Calculated properties

the reaction SiCl4* → SiCl3* + Cl* on Mo(110) by r²SCAN+rVV10//rev-vdW-DF2 (remark: not checked against measurements) → energy of reaction with all species adsorbed separately -2.91 eV
clean Ru(0001) surface, reaction MoCl5 → MoCl5* (between the inhibitors) at a full inhibitor layer of acetylacetone (enol) (bound by Hacac → C5H7O2* + ½ H2; 2.5 per nm²), supercell area of 1.57 nm² by optB88-vdW//r²SCAN+rVV10 (remark: not checked against measurements; its electronic state is in doubt; the inhibitors move aside, over an unknown barrier) → ΔE, separated reactants → adsorbed products -3.31 eV